Calculated properties

Task: estimate the r²SCAN result for Y on Si(111).
Answer: interface energy -2.07 J/m2

Task: estimate the r²SCAN result for NiAs on InAs(001).
Answer: interface energy 0.928 J/m2

Q: What does r²SCAN give for the GaP(001)/Ru2Si interface?
A: The interface energy is 0.684 J/m2.

Task: estimate the r²SCAN result for the CdTe(110)/TiN interface.
Answer: interface energy 1.54 J/m2